Computed values

PET-OMat-S (machine-learned potential) predicts that TiOF in R-3m (-0.5% biaxial strain in the (0001) plane) has a strain energy per atom of 0.158 meV atom⁻¹ and an average in-plane stress (tensile positive) of -0.367 GPa.